Task: estimate the DD-PBE0 on HSE06 geometries result for a H–F defect pair (Hᵢ–F_O) in quartz (silica) (P3₂21) (charge state -1, total spin 1/2, approximate point group C1) (remark: this charge is never the stable one).
Answer: total spin-up minus spin-down population of the F atoms 0.04 electrons, total spin-up minus spin-down population of the H atoms 0.24 electrons, total spin-up minus spin-down population of the O atoms 0.20 electrons and total spin-up minus spin-down population of the Si atoms 0.53 electrons

Q: What does PBEsol on HSE06 geometries give for a H–F defect pair (Hᵢ–Fᵢ) in baddeleyite-type hafnium oxide (charge state +1, total spin 1/2, approximate point group C1)?
A: The total spin-up minus spin-down population of the F atoms is 0.09 electrons, the total spin-up minus spin-down population of the H atoms is 0.00 electrons, the total spin-up minus spin-down population of the Hf atoms is -0.01 electrons and the total spin-up minus spin-down population of the O atoms is 0.92 electrons.